Computed values

freestanding (011)-oriented Hf$_{0.5}$Zr$_{0.5}$O$_2$ thin film 8 cation layers thick, cut from the ferroelectric orthorhombic Pca2_1 phase, [001] polar axis, alternating Hf/Zr cation planes, F⁻ adsorption on the positive face and F-for-O substitution on the negative face, 3 of each per 75 Å² (1×2) cell by r2SCAN+rVV10 (remark: not checked against measurements) → mean bond distance from O to its 3 nearest-neighbor cations at the surface the polarization points toward 2.11 angstrom, mean Bader partial charge on oxygen atoms bridging 3 cations at the face toward which the polarization points -1.29 e
a free-standing (011) film of 8 cation layers cut from polar orthorhombic (Pca21) ZrO2, polar axis c, with 4 H2O taken up on each face and 1 × (H⁺ taken off on the positive face and H⁺ added on the negative face) per 38 Å² cell by r2SCAN+rVV10 (remark: not checked against measurements) → mean bond distance from O to its 3 nearest-neighbor cations at the surface the polarization points toward 2.11 angstrom, mean Bader partial charge on oxygen atoms bridging 3 cations at the face toward which the polarization points -1.31 e, mean bond length ⟨d⟩ between OH and its 1 cation neighbour on the face with positive bound charge 2.10 angstrom, mean q$_{Bader}$ of OH bound to 1 cation (P+ surface) -0.68 e, average cation–OH bond length for 2-fold coordinated OH on the positive polar surface 2.15 angstrom, average Bader charge of OH coordinated to 2 cations on the positively polarized surface -0.70 e